First-principles data

Task: estimate the r2SCAN result for CaAuZn2Al (Imm2).
Answer: stiffness matrix element C44 34.4 GPa, stiffness matrix element C55 31.3 GPa and stiffness matrix element C66 28.0 GPa

Q: What does r2SCAN give for Mn2Pd3Au3 (Immm)?
A: The ΔEf is -0.3 eV/atom.

Q: What does r2SCAN give for Mn5Rh6Al (Immm)?
A: The average partial charge on manganese by Bader partitioning is 0.83 e, the average partial charge on rhodium by Bader partitioning is -1.01 e and the average partial charge on aluminum by Bader partitioning is 1.95 e.

Q: What does r2SCAN give for Ti2AuGa (P4/mmm)?
A: The CIELAB lightness L* is 76, the a* coordinate in CIELAB color space is -1, the b* is 1 and the chroma in the CIE L*a*b* colour space is 1.

Q: What does HSE06 give for Cr2P5O16 (P2/c)?
A: The magnitude of the largest Cr magnetic moment within atomic spheres is 2.15 μ_B.

Task: estimate the HSE06 result for MgGeF6 (P312).
Answer: calculated energy gap 8.6 eV

Q: What does r2SCAN give for PrMg2Ni9 (R-3m)?
A: The partial DOS of Pr 5d states at EF per eV and Pr atom is 0.31 and the partial DOS of Ni 3d states at EF per eV and Ni atom is 0.72.

Task: estimate the r2SCAN + SOC result for KNaPdH4 (I-4m2).
Answer: valence-band spin splitting 0.00 meV and spin splitting ΔCB 0.00 meV

Q: What does r2SCAN+U give for Na2FeU2(C2O4)6·4H2O (P-1)?
A: The Vzz at the Na nucleus is 1.05 ×10²¹ V/m², the electric field gradient asymmetry η at the sodium nucleus is 0.68, the absolute value of the nuclear quadrupole coupling constant of sodium is 2.65 MHz, the Na NQR frequency ν_NQR (highest line) is 1.42 MHz, the Vzz at the Fe nucleus is 20.7 ×10²¹ V/m² and the electric field gradient asymmetry η at the iron nucleus is 0.08.

Task: estimate the r2SCAN result for LaNbSn3 (P6_3/mmc).
Answer: partial DOS of La 5d states at EF per eV and La atom 0.25, partial DOS of La 4f states at EF per eV and La atom 0.10, partial DOS of Nb 4d states at EF per eV and Nb atom 0.79, partial DOS of Sn 5s states at EF per eV and Sn atom 0.013 and partial DOS of Sn 5p states at EF per eV and Sn atom 0.14

Q: What does r2SCAN give for Ba8Zn2In3 (P2/m)?
A: The log-log slope of magnetic moment versus volume is 1.32 and the bulk modulus B is 15.8 GPa.

Task: estimate the r2SCAN result for Pd4Pt15Ag (P4/mmm).
Answer: average QTAIM atomic volume of Pd 13.5 Å³, average QTAIM atomic volume of Pt 15.9 Å³ and average QTAIM atomic volume of Ag 13.2 Å³

Task: estimate the r2SCAN+rVV10 result for Rb2Th2Se5 (Cmce).
Answer: ΔEf -1.9 eV/atom

Q: What does r2SCAN give for YPd6Sn (P4/mmm)?
A: The ħω_p (intraband, unscreened) is 3.74 eV, the lowest unscreened intraband plasma energy over electric-field directions is 3.67 eV, the αs (opaque sample) is 42 %, the daylight transmittance of a 10 nm film is 18 %, the hyperbolic window width is 0.00 eV and the interband ε2 averaged over 800–2500 nm is 28.

Q: What does r2SCAN give for Cu4(NH3)(CN2)2 (P63mc)?
A: The modulus of rigidity (G) is 16.2 GPa, the Young's modulus of elasticity is 43.3 GPa, the Poisson ratio is 0.34, the ρ is 3.90 g/cm³, the bulk modulus B is 44.0 GPa and the elastic anisotropy (universal index) is 0.64.

Q: What does r2SCAN+U give for FeP2O7 (P21/m)?
A: The intraband plasma frequency is 1.13 eV, the √⟨v_F²⟩ is 1.33 ×10⁵ m/s, the bulk resistivity × electron mean free path is 54.9 ×10⁻¹⁶ Ω m², the lowest Drude plasma frequency is 0.56 eV, the maximum plasma energy ħω_p is 1.69 eV and the resistivity–mean free path product along the best axis is 24.9 ×10⁻¹⁶ Ω m².

Q: What does r2SCAN+rVV10 give for SbPO2F6 (P-1)?
A: The average partial charge on antimony by Bader partitioning is 3.37 e, the average partial charge on phosphorus by Bader partitioning is 3.96 e, the average partial charge on oxygen by Bader partitioning is -1.47 e and the average partial charge on fluorine by Bader partitioning is -0.73 e.

Task: estimate the r2SCAN result for Mn2FeB2 (Cmmm).
Answer: ΔEf -0.3 eV/atom

Q: What does r2SCAN give for Rb2KTlF6 (C2/m)?
A: The ΔE(VB1–VB2) is 0.00 eV.

Task: estimate the r2SCAN result for Ca4DyO(BO3)3 (Cm).
Answer: m*h,b 2.5 m_0, effective mass of holes at an angle of 16° to [101] 3.0 m_0 and effective mass of holes at an angle of 28° to [10−1] 21 m_0

Q: What does r2SCAN give for AgSnF5 (C2/c)?
A: The average partial charge on silver by Bader partitioning is 0.86 e, the average partial charge on tin by Bader partitioning is 2.84 e and the average partial charge on fluorine by Bader partitioning is -0.74 e.

Task: estimate the HSE06 result for YCuO3 (Pbcm).
Answer: calculated minimum vertical gap between the valence and conduction bands 2.86 eV and calculated band-gap energy (incl. SOC) 2.53 eV

Q: What does r2SCAN give for SrAg2ScF8 (P-1)?
A: The site-averaged Ag spin moment (incl. induced contributions) is 0.50 μ_B.

Task: estimate the r2SCAN+U+rVV10 result for MnNpBr6 (R-3).
Answer: site-projected magnetic moment of Mn 4.54 μ_B and site-projected magnetic moment of Np 3.04 μ_B

Task: estimate the HSE06 result for C15H9BrCl2O (P-1).
Answer: calculated energy gap 2.9 eV

Q: What does r2SCAN give for Mg2Pd5Bi (Pbam)?
A: The CIELAB lightness L* is 83, the a* coordinate in CIELAB color space is -1, the b* is 6 and the chroma in the CIE L*a*b* colour space is 6.

Task: estimate the r2SCAN+U result for Sr6BiFe(BO3)6 (R-3).
Answer: onset of opposite-spin states below the top of the valence band 0.04 eV and opposite-spin conduction band edge above the CBM 2.45 eV

Task: estimate the r2SCAN result for LaCuAuSi2 (I-4m2).
Answer: stiffness matrix element C11 193 GPa, stiffness matrix element C12 59.6 GPa, stiffness matrix element C13 85.4 GPa, stiffness matrix element C33 200 GPa, stiffness matrix element C44 83.1 GPa and stiffness matrix element C66 52.0 GPa

Q: What does r2SCAN give for Mg2Ni6C (Fm-3m)?
A: The average partial charge on magnesium by Bader partitioning is 1.59 e, the average partial charge on nickel by Bader partitioning is -0.36 e and the average partial charge on carbon by Bader partitioning is -1.01 e.

Task: estimate the GW (G₀W₀@r2SCAN) result for K2P3 (Fmmm).
Answer: calculated minimum vertical gap between the valence and conduction bands 1.94 eV, renormalisation factor Z at the valence-band maximum 0.75 and quasiparticle weight at the conduction band minimum 0.78

Task: estimate the HSE06 result for Rb2MgMnBr6 (R-3m).
Answer: calculated minimum vertical gap between the valence and conduction bands 4.23 eV

Q: What does r2SCAN+rVV10 give for K4Ce3AgS8 (R-3m)?
A: The degree of spin polarization of the current is 100 %.